{"formula": "InGa3N4", "sg": "R3m", "xc": "r²SCAN", "unit-cell parameter a [Å]": 3.263, "lattice parameter c [Å]": 32.24, "calculated density [g/cm³]": 6.367, "mean nearest-neighbour (NN) spacing [Å]": 1.960}
{"formula": "Nb2Mo3", "sg": "Fmmm, No. 69", "xc": "r²SCAN", "unit-cell parameter a [Å]": 4.524, "unit-cell parameter b [Å]": 4.521, "lattice parameter c [Å]": 16.10, "calculated density [g/cm³]": 9.553, "mean nearest-neighbour (NN) spacing [Å]": 2.749, "mean bond length at the Nb site for 8-fold coordination [Å]": 2.791}
{"formula": "CuAgSe4O10", "sg": "P-1, No. 2", "xc": "rVV10", "unit-cell parameter a [Å]": 5.416, "unit-cell parameter b [Å]": 6.677, "lattice parameter c [Å]": 7.605, "calculated density [g/cm³]": 4.508, "mean nearest-neighbour (NN) spacing [Å]": 1.777}
{"formula": "Cd5SeTe4", "sg": "R3m", "case": "-3% biaxial strain in the (0001) plane", "xc": "HSE", "unit-cell parameter a [Å]": 4.446, "lattice parameter c [Å]": 57.46, "calculated density [g/cm³]": 5.831, "mean nearest-neighbour (NN) spacing [Å]": 2.754, "shortest bond length from Te to its first coordination sphere [Å]": 2.790, "longest Te–X distance (X = first-shell neighbor) [Å]": 2.835}
{"formula": "In2GaPAs2", "sg": "Cm, No. 8", "xc": "r²SCAN", "unit-cell parameter a [Å]": 7.215, "unit-cell parameter b [Å]": 4.171, "lattice parameter c [Å]": 10.23, "calculated density [g/cm³]": 5.177, "mean nearest-neighbour (NN) spacing [Å]": 2.513, "mean bond length at the Ga site for 4-fold coordination [Å]": 2.505}
{"formula": "Cd2Hg4Se3S3", "sg": "P1", "xc": "r²SCAN", "unit-cell parameter a [Å]": 6.976, "unit-cell parameter b [Å]": 7.391, "lattice parameter c [Å]": 7.392, "calculated density [g/cm³]": 6.841, "mean nearest-neighbour (NN) spacing [Å]": 2.581}
{"formula": "RuO4", "sg": "I-42m, No. 121", "case": "under 6 GPa", "xc": "HSE06+D3", "unit-cell parameter a [Å]": 4.084, "lattice parameter c [Å]": 7.642, "calculated density [g/cm³]": 4.301, "mean nearest-neighbour (NN) spacing [Å]": 1.665, "experiment": "RuO4 (brown) at ambient pressure: density = 3.29 g/cm³"}
{"formula": "MgAg2TiSe4", "sg": "I-4, No. 82", "xc": "r²SCAN", "unit-cell parameter a [Å]": 6.014, "lattice parameter c [Å]": 11.53, "calculated density [g/cm³]": 4.808, "mean nearest-neighbour (NN) spacing [Å]": 2.488, "mean bond length at the Ag site for 4-fold coordination [Å]": 2.660}
{"formula": "CsRbTeF6", "sg": "P3, No. 143", "case": "biaxial ε_∥ = +0.5%, (0001) plane", "xc": "r²SCAN", "unit-cell parameter a [Å]": 6.690, "lattice parameter c [Å]": 4.382, "calculated density [g/cm³]": 4.497, "mean nearest-neighbour (NN) spacing [Å]": 2.247, "shortest bond length from Te to its first coordination sphere [Å]": 1.973, "longest Te–X distance (X = first-shell neighbor) [Å]": 2.161}
{"formula": "TiGaSi", "sg": "Cmcm, No. 63", "xc": "r²SCAN", "unit-cell parameter a [Å]": 3.646, "unit-cell parameter b [Å]": 13.60, "lattice parameter c [Å]": 3.617, "calculated density [g/cm³]": 5.395, "mean nearest-neighbour (NN) spacing [Å]": 2.545}
{"formula": "MgHf2Au3", "sg": "P4/mmm, No. 123", "case": "under 2.5 GPa", "xc": "r²SCAN", "unit-cell parameter a [Å]": 3.145, "lattice parameter c [Å]": 11.09, "calculated density [g/cm³]": 14.72, "mean nearest-neighbour (NN) spacing [Å]": 2.874, "shortest bond length from Au to its first coordination sphere [Å]": 2.829, "longest Au–X distance (X = first-shell neighbor) [Å]": 3.145}
{"formula": "TiTe", "sg": "Pnma, No. 62", "xc": "GGA-PBEsol", "unit-cell parameter a [Å]": 6.728, "unit-cell parameter b [Å]": 3.678, "lattice parameter c [Å]": 6.659, "calculated density [g/cm³]": 7.073, "mean nearest-neighbour (NN) spacing [Å]": 2.681}
{"formula": "Cu2ZnSiSeSTe2", "sg": "Cm, No. 8", "xc": "r²SCAN", "unit-cell parameter a [Å]": 7.971, "unit-cell parameter b [Å]": 8.134, "lattice parameter c [Å]": 6.893, "calculated density [g/cm³]": 5.321, "mean nearest-neighbour (NN) spacing [Å]": 2.345, "β (conventional cell) [deg]": 125.0}
{"formula": "LaInO3", "sg": "P63/mmc, No. 194", "xc": "r²SCAN", "unit-cell parameter a [Å]": 3.836, "lattice parameter c [Å]": 12.33, "calculated density [g/cm³]": 6.377, "mean nearest-neighbour (NN) spacing [Å]": 2.176, "shortest bond length from In to its first coordination sphere [Å]": 2.077, "longest In–X distance (X = first-shell neighbor) [Å]": 2.215}
{"formula": "α-N", "sg": "Pa-3, No. 205", "xc": "HSE06+D3", "remark": "doubtful: two programs disagree under rVV10", "unit-cell parameter a [Å]": 5.546, "shortest bond length from N to its first coordination sphere [Å]": 1.102, "longest N–X distance (X = first-shell neighbor) [Å]": 1.102, "experiment": "a = 5.66 Å (cubic)"}
{"formula": "VFeRhPt", "sg": "Pmmm", "case": "-0.5% uniaxial strain along [001]", "xc": "r²SCAN", "remark": "doubtful", "unit-cell parameter a [Å]": 3.698, "unit-cell parameter b [Å]": 3.821, "lattice parameter c [Å]": 3.863, "calculated density [g/cm³]": 12.31, "mean nearest-neighbour (NN) spacing [Å]": 2.659, "shortest bond length from Rh to its first coordination sphere [Å]": 2.659}